DFT results

## alpha-quartz SiO2 (space group #154), Si_i, charge +3, spin 1/2, about C1 symmetry, nucleus: O with 2 Si at 1.58 to 1.67 Å, 1.58 Å from the atom with the most spin
r²SCAN on HSE06 geometries results
remark: this charge is never the stable one
CQ(¹⁷O): -4.95 MHz
Voronoi spin population of the atom: 0.045 electrons

## monoclinic HfO2 (space group P21/c), interstitial H, charge 0, spin 1/2, about C1 symmetry, nucleus: O with 3 Hf at 2.04 to 2.14 Å and 1 H at 2.20 Å, 2.2 Å from the atom with the most spin
r²SCAN on HSE06 geometries results
remark: this charge is never the stable one; the sign means little, as η is near 1
CQ(¹⁷O): -0.56 MHz

## ordered Hf0.5Zr0.5O2 (space group #7), Ga_Hf, polar orthorhombic phase, Hf and Zr in alternate (001) planes, charge 0, spin 1/2, about C1 symmetry, nucleus: O with 2 Hf at 2.02 to 2.23 Å and 1 Zr at 2.17 Å, 2.61 Å from the atom with the most spin
r²SCAN on HSE06 geometries results
remark: a lower, rearranged state exists
CQ(¹⁷O): 1.78 MHz
Voronoi spin population of the atom: 0.098 electrons

## α-Al2O3 (space group R-3c), vacancy of Al, charge -2, spin 1/2, about C1 symmetry, nucleus: O with 4 Al at 1.86 to 2.04 Å, 2.5 Å from the atom with the most spin
PBEsol on HSE06 geometries results
remark: the sign means little, as η is near 1
CQ(¹⁷O): -0.97 MHz

## InGaZnO4 (space group #10), nearest-neighbor Va_Zn–Sn_In pair, Ga and Zn ordered in rows, charge 0, spin 1/2, on the In site with 6 O at a mean 2.19 Å, about C1 symmetry, nucleus: O with 2 Ga at 1.87 to 2.17 Å and 2 Zn at 2.00 to 2.02 Å, 2.53 Å from the atom with the most spin
r²SCAN on HSE06 geometries results
remark: this charge is never the stable one
CQ(¹⁷O): -2.71 MHz
Voronoi spin population of the atom: 0.094 electrons

## Si2N2O (space group Cmc21), O on N's site next to interstitial H, charge +1, spin 1/2, about C1 symmetry, nucleus: O with 2 Si at 1.61 to 1.62 Å, 2.42 Å from the atom with the most spin
r²SCAN on HSE06 geometries results
remark: this charge is never the stable one
CQ(¹⁷O): -5.10 MHz
Voronoi spin population of the atom: 0.023 electrons